DFT results

## CsLaCoO4 [#11]
hybrid DFT (HSE06) results
theoretical least direct gap: 3.07 eV

## Sr2AuSn [#123]
DFT (r2SCAN) results
colour CIELAB (L*): 77
colour CIELAB (a*): 2
colour CIELAB (b*): 5
colour CIELAB (C*): 6

## Zr4SiC2 [#63]
DFT (r2SCAN) results
states at the Fermi level: 0.44 per eV per atom

## K2AgYBr6 [#14]
r²SCAN+rVV10 results
energy above hull: 17 meV/atom
cohesive energy: 3.58 eV/atom
density: 4.02 g/cm³

## Pd4Pt4Sb [#139]
DFT (r2SCAN) results
absorption of a small sphere in water (400 to 700 nm): 15 μm²/μm³
absorption of a small sphere in water (700 to 1350 nm): 3.3 μm²/μm³

## AcNpO4(OH)2 [#2]
DFT (r2SCAN) results
energy above hull: 23 meV/atom
cohesive energy: 5.43 eV/atom
density: 6.76 g/cm³
formation energy with spin-orbit coupling: -2.501 eV/atom

## NdOI [P4/nmm]
r²SCAN+rVV10 shifted to the HSE06 gap results
refractive index at long wavelengths: 2.13
electronic permittivity: 4.52
refractive index at 589 nm: 2.19
birefringence at long wavelengths: 0.105
birefringence at 589 nm: 0.117
Abbe number: 26

## C20H44Li2N4 [#2]
r²SCAN+rVV10 results
elastic constant (C11): 17.2 GPa
elastic constant (C12): 8.7 GPa
elastic constant (C13): 8.2 GPa
elastic constant (C22): 23.4 GPa
elastic constant (C23): 6.0 GPa
elastic constant (C33): 17.3 GPa